Simulation summary

Calculations on Ga(111) on top of cubic CdSe(110) with r2SCAN+rVV10 yield a shortest interatomic distance across the interface of 2.45 Å and a dipole-induced potential shift at the interface of -0.719 eV.

With DFT (r2SCAN), we obtain for LaBN2 (space group P-1) an electronic contribution to the dielectric constant from r2SCAN of 6.29.

With r2SCAN+rVV10 with HSE06 band edges, we obtain for Mg(0001) on an YInO3(11-20) substrate (remark: this method failed a lab check: a barrier's change between two metals on one substrate) an n-type barrier height of -0.0429 eV and a p-type barrier height of 3.62 eV.

Calculations on P63/mmc Hf(10-10) on P63/mmc LiO(10-10), fit 2 with r2SCAN+rVV10 with HSE06 band edges (remark: this method failed a lab check: a barrier's change between two metals on one substrate) yield an n-type barrier height of 0.894 eV and a p-type barrier height of 3.47 eV.